{"compound": "AlNiCa2O5", "space_group": "Ima2", "method": "r²SCAN", "shear elastic modulus [GPa]": 67, "modulus of elasticity in tension [GPa]": 175}
{"compound": "V2Ni2SrO8", "space_group": "I4_1cd", "method": "r2SCAN+DMFT at 600 K with no U on the anions", "DMFT absorption onset (α = 5 μm⁻¹) in the insulating state [eV]": 3.0, "DMFT-calculated solar absorptivity at a film thickness of 200 nm [%]": 4.9, "absorption coefficient at a wavelength of 633 nm from dynamical mean-field theory [per μm]": 0.0, "reflectance at a wavelength of 633 nm from dynamical mean-field theory [%]": 15, "paramagnetic band gap in the DMFT optical calculation [eV]": 3.0}
{"compound": "Mg5O10As2", "space_group": "P-1", "system": "NSP calculation", "method": "r2SCAN+U", "incompressibility [GPa]": 63}
{"compound": "GaFeTa4(110) surface", "space_group": "P4/mcc", "method": "r²SCAN", "work function [eV]": 3.45}
{"compound": "IrZr3N", "space_group": "Cmcm", "method": "r²SCAN", "plasma energy ħω_p (r2SCAN) [eV]": 3.38, "line resistivity at 8 nm linewidth and 300 K (square cross-section, r2SCAN) [uOhm cm]": 39.1, "Ziman resistivity ρe-ph at T = 77 K (r²SCAN) [uOhm cm]": 7.42, "electron transport lifetime τtr at 300 K (Drude model, r2SCAN) [fs]": 9.5, "temperature coefficient of resistivity (TCR) due to electron-phonon scattering at 300 K [% per K]": 0.368, "r2SCAN electrical resistivity anisotropy ratio (max/min)": 2.25}
{"compound": "dolomite-type SrSnB2O6", "method": "Boltzmann equation in the hybrid HSE06", "coherence fraction κC/κL at 300 K (HSE06, BTE) [%]": 2.81, "ratio of maximum to minimum directional lattice thermal conductivity at 300 K from the Boltzmann transport equation with HSE06": 1.66, "lattice thermal conductivity along the least conductive direction at 300 K (BTE, HSE06) [W/(m K)]": 5.39, "mode-averaged phonon linewidth normalized by frequency at 300 K with the HSE06 hybrid functional [%]": 1.4, "average lattice thermal conductivity at 300 K from the Boltzmann transport equation (HSE06) [W/(m K)]": 7.75}
{"compound": "V3S", "space_group": "I-42m", "method": "r2SCAN with the coupling to phonons", "Sommerfeld coefficient γ (r2SCAN, SOC-corrected where applicable) [mJ/(mol K²)]": 11.86}
{"compound": "Al2ZnGeN4", "space_group": "Pmn2_1", "system": "temperature: 300", "method": "r²SCAN", "κL along c at 300 K (r2SCAN-BTE) [W/(m K)]": 75.19}